α-cristobalite SiO2(101) with 4.9 single silanols per nm², reaction O-Mn(C5H5)* + NH3 → O-Mn(NH2)* + CpH (co-reactant's ligand exchange; following O-H* + MnCp2 → O-Mn(C5H5)* + CpH; the grafted Mn is bonded to one O and one OH of the surface), 1.63 nm² cell by r2SCAN+rVV10 (remark: the reference surface isn't in its lowest form) => Bader charge of the reacting Mn atom at the transition state 1.46 e, Bader charge of the reacting N atom at the transition state -1.27 e, Bader charge of the reacting H atom at the transition state 0.30 e